Computed values

MgAsSe3 [R-3]
functional: r2SCAN+D3(BJ)
effective mass of electrons: 0.57 mₑ

MnZrF6 [R-3]
functional: GGA-PBEsol
remark: doubtful
effective mass of electrons: 1.73 mₑ

Zn6Se5S [P31m]
functional: GGA-PBEsol
effective mass of electrons: 0.11 mₑ

Sn3P4 [P-43m]
functional: GGA-PBEsol
effective mass of electrons: 0.28 mₑ

SrCuAgSnSSe3 [P1]
functional: GGA-PBEsol
effective mass of electrons: 0.31 mₑ

BaGaAlS4 [P4/nbm]
functional: GGA-PBEsol
effective mass of electrons: 0.38 mₑ

CsLiGeF6 [P312]
functional: LDA
effective mass of electrons: 0.61 mₑ

TlGeGaF6 [P3]
functional: WC
effective mass of electrons: 0.95 mₑ

AgSbF6 [R-3]
functional: HISS
effective mass of electrons: 0.62 mₑ

BaMgS2 [Pnma]
functional: PBEsol+D3
effective mass of electrons: 0.48 mₑ

Ga2STe2 [Cc]
functional: r²SCAN
effective mass of electrons: 0.34 mₑ

ZrNiGe half-Heusler
functional: LDA (VWN)
effective mass of electrons: 0.67 mₑ

AlPSeS2 [C2/m]
functional: r2SCAN+D3(BJ)
effective mass of electrons: 0.37 mₑ

Tl2Ga3P3S3 [Pm]
functional: GGA-PBEsol
effective mass of electrons: 0.10 mₑ

BaHfV2O8 [P-3m1]
functional: optB88-vdW+U
effective mass of electrons: 1.22 mₑ

BaSrCl4 [P4/mmm], 1 + 1 superlattice
functional: LDA
effective mass of electrons: 0.37 mₑ

ZrSe2S6 [C2/m]
functional: r2SCAN+SOC
effective mass of electrons: 0.25 mₑ

Ga2Al3N5 [R3m]
functional: r²SCAN
effective mass of electrons: 0.25 mₑ

Hg2Zn3S4Se [R3m]
functional: r²SCAN
effective mass of electrons: 0.11 mₑ

In5GaP2Sb4 [Cm]
functional: HSE
remark: doubtful: the gap is so narrow that the bands may be inverted
effective mass of electrons: 0.03 mₑ

Na2SeI4 [I4/mmm]
functional: r²SCAN
remark: doubtful
effective mass of electrons: 0.41 mₑ

Al5PBi2Sb2 [Imm2]
functional: r²SCAN
effective mass of electrons: 0.12 mₑ

GeSbSe3 [R-3]
functional: mTASK
effective mass of electrons: 0.17 mₑ

SiGeN2 [Pmn2_1]
functional: GGA-PBEsol
remark: doubtful: two programs disagree under PBEsol
effective mass of electrons: 0.42 mₑ

BGaAl3As5 [Imm2]
functional: LDA
effective mass of electrons: 0.33 mₑ

CaBaTi2O6 [Amm2]
functional: GGA-PBEsol
remark: doubtful
effective mass of electrons: 0.71 mₑ

KH4WNS4 [I-4]
functional: rVV10
effective mass of electrons: 0.97 mₑ

LiIn2AsTe2 [I-4m2]
functional: r²SCAN
effective mass of electrons: 0.11 mₑ

Sc2InAlN4 [C2/m]
functional: GGA-PBEsol
remark: doubtful
effective mass of electrons: 0.61 mₑ

SrAl2Po4 [I422]
functional: rev-vdW-DF2
effective mass of electrons: 0.23 mₑ

Ca4NBiTe [Cmcm]
functional: r²SCAN
effective mass of electrons: 0.31 mₑ

InGa2P2As [I-4m2]
functional: LDA
effective mass of electrons: 0.05 mₑ